tetragonal MgWRh6 [P4/mmm], V_Rh[0] defect (site 1 of 2), 32-atom supercell, referenced to the pure elements by GGA-PBEsol → energy of formation 2.55 eV
triclinic Y8IrZn2 [P-1], Ir_i[0] defect, 33-atom supercell, referenced to the pure elements by r²SCAN → energy of formation -1.42 eV
HfMoSi4 [P4/mmm], neutral Si vacancy (9-fold site), 24-atom cell, from the pure elements by BEEF-vdW (remark: doubtful: it includes the strain energy of another functional's geometry) → energy of formation 2.05 eV
monoclinic In3Ga2AlP6 [Pm], V_In[0] defect (site 3 of 3), 24-atom supercell, referenced to the pure elements by PET-OMat-S (machine-learned potential) → energy of formation 4.01 eV
V3MnGa2C2 [P3m1], neutral H interstitial, 32-atom cell, from the pure elements by r²SCAN → energy of formation 0.58 eV
tetragonal Pd5Sn7 [I4mm], V_Pd[0] defect (5-fold site), 36-atom host supercell, Sn-rich regime by MACE-MPA-0 (machine-learned potential) → energy of formation 0.11 eV
orthorhombic HfTi7N4 [Imm2], V_N[0] defect (site 2 of 3), 36-atom supercell, referenced to the pure elements by PET-MAD-S 1.6 (machine-learned potential) → energy of formation 4.80 eV
trigonal Ca3Pd2In3Ge [P31m], Ca_i[0] defect, 27-atom supercell, referenced to the pure elements by r2SCAN+rVV10 (remark: doubtful: it includes the strain energy of another functional's geometry) → energy of formation 2.73 eV
Co3In7 [Im-3m], neutral In vacancy (7-fold site), 40-atom cell, In-rich by r²SCAN → energy of formation 0.92 eV
orthorhombic Y2Ga3Al3 [Pmmm], Al_Y[0] defect, 32-atom supercell, referenced to the pure elements by PET-OMAD-S (machine-learned potential) → energy of formation 2.78 eV
monoclinic Cd2Hg2SSe3 [Pm], V_Cd[0] defect (next to 1 S and 3 Se), 32-atom supercell, referenced to the pure elements by GGA-PBEsol → energy of formation 2.97 eV
triclinic Cd2ZnTe3 [P1], V_Zn[0] defect, 36-atom supercell, referenced to the pure elements by GGA-PBEsol → energy of formation 2.24 eV
TaMoSe4, neutral Ta-on-Mo antisite in a sheet, 36-atom cell, from the pure elements by MS0 (remark: doubtful: it includes the strain energy of another functional's geometry) → energy of formation -0.69 eV
tetragonal TiAgAl2 [I-4m2], V_Ti[0] defect, 36-atom supercell, referenced to the pure elements by r²SCAN → energy of formation 1.49 eV
orthorhombic In4Se3S [Imm2], S_Se[0] defect (site 1 of 3), 32-atom supercell, referenced to the pure elements by r2SCAN+D3(BJ) → energy of formation -0.19 eV
Mg3Zn3S4Te2 [P3m1], neutral Te vacancy (next to 4 Mg), 36-atom cell, from the pure elements by r2SCAN+rVV10 (remark: doubtful: it includes the strain energy of another functional's geometry) → energy of formation 2.64 eV
tetragonal Sr8AsP5 [I-4], V_P[0] defect (site 2 of 2), 28-atom supercell, referenced to the pure elements by HSE (remark: doubtful: it includes the strain energy of another functional's geometry) → energy of formation -0.73 eV
trigonal ZrPtSe2Te2 [P-3m1], V_Pt[0] defect, 24-atom supercell, referenced to the pure elements by rVV10 → energy of formation 2.46 eV
tetragonal Ca2MgPt4Al3 [P-4m2], V_Ca[0] defect, 40-atom supercell, referenced to the pure elements by HSE (remark: doubtful: it includes the strain energy of another functional's geometry) → energy of formation 3.10 eV
tetragonal Zr4CuGa [I422], Zr_Ga[0] defect, 24-atom supercell, referenced to the pure elements by r²SCAN → energy of formation 2.32 eV
tetragonal KNaHgTe2 [I-4m2], V_K[0] defect, 25-atom supercell, referenced to the pure elements by r²SCAN → energy of formation 3.09 eV
orthorhombic Fe12B5Si [Immm], B_Fe[0] defect (3-fold site), 36-atom supercell, referenced to the pure elements by GGA-PBEsol (remark: doubtful: the run may have ended in a false, metastable or unconverged electronic or spin state) → energy of formation 1.35 eV
tetragonal cadmium gallate [P-42m], H_i[0] defect, 28-atom supercell, referenced to the pure elements by vdW-DF-cx (remark: doubtful: it includes the strain energy of another functional's geometry) → energy of formation 0.00 eV
Sr [Im-3m], neutral Sr vacancy, 32-atom cell, from the pure elements by MACE-MPA-0 (machine-learned potential) → energy of formation 0.79 eV